First-principles data

vdW-DF2 predicts that SiCl4 adsorbed on bare RuAl(110) (coverage 1.00 per nm², reacted: split into SiCl2 (on Ru) and 2 × Cl (on Al and Ru), 2 Si-Cl bonds opened) (remark: the same calculation in r2SCAN+rVV10 missed its lab check; other products may be lower) has a reactive adsorption energy from the gas (negative if exothermic) of -1.94 eV.
scalar-relativistic Hartree-Fock gives an isolated pair of neutral Ca and Zr atoms (lowest electronic state found, head-on collision, by centre-of-mass energy) (remark: not checked against measurements) a minimum internuclear distance at a collision energy of 1000 eV of 0.565 angstrom and a minimum internuclear distance at a collision energy of 3000 eV of 0.3867 angstrom.
DFT-r2SCAN predicts that monoclinic (P21/c) HfO2 with Y on 12.5% of the cation sites and compensating vacancies on 3.12% of the O sites, with the dopants filling adjacent cation planes in turn, normal to the polar phase's a axis (Hf28Y4O62 cell at its equilibrium lattice parameters) (remark: not checked against measurements) has a one third of the trace of the optical dielectric tensor of 4.42.
harmonic transition-state theory on optB88-vdW//rev-vdW-DF2 gives the reaction cyclo[C(CHC)CH(O)CHCHCHCH]* + O* → cyclo[C(CHC)CH(O)CHCCHCH]* + OH* on Ru(10-11) (remark: the same calculation in rev-vdW-DF2 missed its lab check on barriers) a base-10 logarithm of the per-site forward rate constant in s⁻¹ at 200 °C and unit coverages of -2.0, a base-10 logarithm of the per-site forward rate constant in s⁻¹ at 300 °C and unit coverages of 0.6, a base-10 logarithm of the per-site forward rate constant in s⁻¹ at 400 °C and unit coverages of 2.5 and a log10 of the site-normalized backward rate constant in s⁻¹ at unit coverages, 300 °C of 5.3.